Calculated properties

Calculations on an In atom (bonded to 5 O; 3.93 Å from the defect) at an O vacancy (charge +2; the missing O was bonded to 1 In, 1 Ga and 2 Zn; nearest metals Ga at 2.2 Å, In at 2.4 Å, Zn at 2.7 Å, Zn at 2.9 Å and Ga at 3.3 Å) in a-InGaZnO4 cooled at a rate of 270 × 10¹² K/s with LAK on r2SCAN geometries (remark: such values missed their lab check, which had only other elements; a learned potential made the glass) yield a ¹¹⁵In NMR quadrupolar coupling parameter C_Q of 214 MHz.